Compound & Space group & System & Method & Result \\
\hline
As$_2$O$_3$ & P2$_1$ & selenium substituting for arsenic & the study of a defect in HSE06 (with r2SCAN+rVV10's lattice and size correction) & defect acceptor charge transition level (CTL) relative to E$_V$ from the HSE06 hybrid functional 2.19 eV; depth of the deepest CTL from the closest band edge (HSE06 hybrid functional) 2.15 eV; dopant donor level below the CBM (HSE06) 2.15 eV \\
V$_7$TaAl$_6$Ga$_3$Zn$_{14}$CuN$_{32}$ & P1 & lithium substituting for zinc & the study of a defect in HSE06 (in r2SCAN's lattice) & defect acceptor charge transition level (CTL) relative to E$_V$ from the HSE06 hybrid functional 0.40 eV; depth of the deepest CTL from the closest band edge (HSE06 hybrid functional) 0.40 eV \\